Sr3Au4Cu2 (C2/m) by BEEF-vdW → density of states within about 0.4 eV of the Fermi energy 0.381 states/eV per atom
monoclinic CaY₂HfAs₄ (P2/m), La-for-Ca substitution, 1 in every 4 substituted by DFT (r2SCAN) → a 7.006 Å, unit-cell edge length b 4.056 Å, cell parameter along the c axis 7.079 Å, avg. dopant–NN distance (6 neighbors) 2.937 Å, per-atom volume change ΔV/V0 1.019 %